Simulation summary

Crystal  Case  Theory  Remark  s-like net spin within the atom's PAW radius [electrons]  p-electron spin moment of the atom within its PAW sphere [electrons]  d component of the site-projected spin magnetisation (PAW sphere) [electrons]
a-InGaZnO₄ model prepared by cooling at 3 K/ps  In atom (neighbours O at 2.08, 2.10, 2.11, 2.13 and 2.32 Å; nearest metal Ga at 3.14 Å; 3.81 Å from the defect) at an O vacancy (charge +1; the missing O was bonded to 1 In, 1 Ga and 2 Zn; nearest metals Ga at 1.6 Å, In at 2.1 Å, Zn at 2.5 Å, Zn at 2.5 Å and Zn at 3.7 Å)  LAK on r2SCAN geometries  a learned potential made the glass; this form is never the stable one in HSE06  0.003  0.000  0.000